DFT results

When ZB GaAs (+2.4% axial strain along [110] at fixed cross-section) is calculated with r2SCAN, the strain energy Es is 5.522 meV atom⁻¹ and the σ_uniaxial (tensile > 0) is 3.137 GPa.
We ran Tersoff (force field) on Ge3Si (P-4m2) (ε_biax = -3% in the (001) plane) and found that its strain energy Es is 19.88 meV atom⁻¹ and its direction-averaged in-plane stress σip (positive for tension) is -4.959 GPa.
When MgZnO2 (P-6m2) (+2% biaxial strain in the (0001) plane, other dimensions held) is calculated with LDA, the strain energy Es is 8.997 meV atom⁻¹ and the direction-averaged in-plane stress σip (positive for tension) is 6.408 GPa.
When InAl2N3 (I-4m2) (ε_biax = -4.5% in the (001) plane) is calculated with optB88-vdW, the strain energy Es is 38.34 meV atom⁻¹ and the direction-averaged in-plane stress σip (positive for tension) is -11.83 GPa.
When SiSn (P-6m2) (ε_biax = +2.25% in the (0001) plane) is calculated with GFN1-xTB (tight binding), the strain energy Es is 9.803 meV atom⁻¹ and the direction-averaged in-plane stress σip (positive for tension) is 2.435 GPa.
We ran PET-OMAD-S+D3(BJ) (machine-learned potential) on GaBNAs (P-6m2) (ε_biax = +1% in the (0001) plane) and found that its strain energy Es is 4.790 meV atom⁻¹ and its direction-averaged in-plane stress σip (positive for tension) is 4.963 GPa.
When TiSiC2 (P-4m2) (ε_biax = -0.8% in the (110) plane) is calculated with PET-MAD-S 1.6 (machine-learned potential), the strain energy Es is 1.116 meV atom⁻¹ and the direction-averaged in-plane stress σip (positive for tension) is -1.909 GPa.
We ran PET-OMAD-S (machine-learned potential) on SrMg2N2 (P-3m1) (ε_biax = +1.6% in the (0001) plane) and found that its strain energy Es is 4.834 meV atom⁻¹ and its direction-averaged in-plane stress σip (positive for tension) is 3.343 GPa.
When ZrSiC2 (P3m1) (+2.4% axial strain along [11-20] at fixed cross-section) is calculated with r2SCAN, the strain energy Es is 6.156 meV atom⁻¹ and the σ_uniaxial (tensile > 0) is 6.077 GPa.
We ran r2SCAN on InAlN2 (P3m1) (ε_biax = -1.6% in the (0001) plane) and found that its strain energy Es is 7.236 meV atom⁻¹ and its direction-averaged in-plane stress σip (positive for tension) is -5.663 GPa.
We ran PBEsol on fluorite-type BaF2 (-2.4% axial strain in the [001] direction) and found that its strain energy Es is 2.359 meV atom⁻¹ and its σ_uniaxial (tensile > 0) is -1.596 GPa.
We ran GFN1-xTB (tight binding) on B1 PbSe (+4.5% axial strain in the [001] direction) and found that its strain energy Es is 40.44 meV atom⁻¹ and its σ_uniaxial (tensile > 0) is 10.13 GPa.
We ran PET-OMAD-S+D3(BJ) (machine-learned potential) on MgCdS2 (P3m1) (-1.5% axial strain in the [0001] direction) and found that its strain energy Es is 0.923 meV atom⁻¹ and its σ_uniaxial (tensile > 0) is -0.836 GPa.
When 2H-SiC ((10-10) in-plane biaxial strain of +1%, no out-of-plane cell relaxation) is calculated with GFN1-xTB (tight binding), the strain energy Es is 3.513 meV atom⁻¹ and the direction-averaged in-plane stress σip (positive for tension) is 4.904 GPa.
We ran GFN1-xTB (tight binding) on InAlPAs (P3m1) (+2.4% biaxial strain in the (0001) plane) and found that its strain energy Es is 10.39 meV atom⁻¹ and its direction-averaged in-plane stress σip (positive for tension) is 2.844 GPa.
We ran vdW-DF-cx on cubic SrF2 (Fm-3m) (+0.75% biaxial strain in the (110) plane) and found that its strain energy Es is 0.718 meV atom⁻¹ and its direction-averaged in-plane stress σip (positive for tension) is 0.986 GPa.
We ran MS2 on antifluorite Rb2S (Fm-3m) (ε_biax = -0.8% in the (001) plane) and found that its strain energy Es is 0.879 meV atom⁻¹ and its direction-averaged in-plane stress σip (positive for tension) is -0.278 GPa.
We ran MEAM (force field) on Pd (Fm-3m) (+2.4% uniaxial strain along [001]) and found that its strain energy Es is 2.256 meV atom⁻¹ and its σ_uniaxial (tensile > 0) is 2.115 GPa.
We ran PET-MAD-S 1.6 (machine-learned potential) on WC-type TaN (+4.5% axial strain along [0001] at fixed cross-section) and found that its strain energy Es is 42.66 meV atom⁻¹ and its σ_uniaxial (tensile > 0) is 26.33 GPa.
We ran PBEsol on zinc blende GaSb ((110) in-plane biaxial strain of +2%, no out-of-plane cell relaxation) and found that its strain energy Es is 7.928 meV atom⁻¹ and its direction-averaged in-plane stress σip (positive for tension) is 2.298 GPa.
When ZrPtGe (F-43m) (ε_biax = +2% in the (111) plane) is calculated with PBE, the strain energy Es is 12.11 meV atom⁻¹ and the direction-averaged in-plane stress σip (positive for tension) is 4.929 GPa.
When zinc blende ZnS (+0.5% axial strain in the [111] direction) is calculated with PET-MAD-S 1.6 (machine-learned potential), the strain energy Es is 0.168 meV atom⁻¹ and the σ_uniaxial (tensile > 0) is 0.570 GPa.
When B3 ZnO ((111) in-plane biaxial strain of -3%, no out-of-plane cell relaxation) is calculated with PET-MAD-S 1.6+D3(BJ) (machine-learned potential), the strain energy Es is 23.84 meV atom⁻¹ and the direction-averaged in-plane stress σip (positive for tension) is -11.37 GPa.
When GaAlN2 (P3m1) (ε_biax = +2% in the (0001) plane) is calculated with PBEsol, the strain energy Es is 11.44 meV atom⁻¹ and the direction-averaged in-plane stress σip (positive for tension) is 8.258 GPa.